r²SCAN predicts that H interstitial near the nitrided SiO2/4H-SiC interface on the polar (0001) and (000-1) faces (3.5 Å inside amorphous SiO2 from interface 1 between nitrided SiO2 and the (0001) Si face of 4H-SiC, coordinated by 1 O (q = +1) or 1 Si (q = -1)) (remark: one site in one model; a metastable level in HSE06; the same calculation in HSE06 missed its lab check) has a transition level above valence band of 4H-SiC (0/-1) of 1.17 eV.